## Zn2Sn2AsBiSb2 (C2)
DFT-HSE06 results
enthalpy of mixing ΔH_mix from the C2 end members Zn2Sn2AsSb3 and Zn2Sn2AsBi3: -1.374 meV/atom